Calculated properties

Crystal & System & Theory & Remark & Result \\
\hline
reaction Mo((CH3)3CN)Cl* → MoCl* + (CH3)3CN* on Mo(110) & - & harmonic transition-state theory on optB88-vdW//rev-vdW-DF2 & the same calculation in rev-vdW-DF2 missed its lab check on barriers; the saddle is mainly another motion than the bond's breaking & log10(kf/s⁻¹) at 200 °C 6.0; log10(kf/s⁻¹) at 300 °C 7.1; log10(kf/s⁻¹) at 400 °C 7.9; log10(k_rev/s⁻¹) at 300 °C, per site at unit coverages 5.7 \\
dissociation of adsorbed SiH₄ into adsorbed SiH₃ and H on the Si-terminated C54-TiSi₂(111) surface precovered with 4.4 CH₃CH(CH₃)O/nm² & simulation cell of 1.36 nm² in the surface plane & harmonic transition-state theory on optB88-vdW//rev-vdW-DF2 & the same calculation in rev-vdW-DF2 missed its lab check on clean surfaces' barriers; the surface itself rearranges; the layer rearranges into a lower form than its reference; an adsorbed state may be short-lived; it may split as it lands; the layer has a lower arrangement that the search missed; counts from the reactant's rearranged layer; the top may be too high, as its layer is in a higher form than the reactant's; the search may have missed a lower arrangement of the layer & log10(kf/s⁻¹) at 200 °C 1.4; log10(kf/s⁻¹) at 300 °C 2.8; log10(kf/s⁻¹) at 400 °C 3.8 \\